Simulation summary

An As dopant on a Te site (site 5 of 6) in MgZn<sub>5</sub>Te<sub>6</sub> (P3m1) (sublattice concentration 1/18) was studied in hybrid DFT (HSE06) (remark: doubtful), where its calculated widest gap in the density of states around E<sub>F</sub> equals 2.095 eV. A N dopant on an O site (site 3 of 4) in Mg<sub>5</sub>ZnO<sub>6</sub> (Pmmm) (sublattice concentration 1/24) was studied in DD-RSH-CAM (remark: doubtful), where its calculated widest gap in the density of states around E<sub>F</sub> equals 3.723 eV.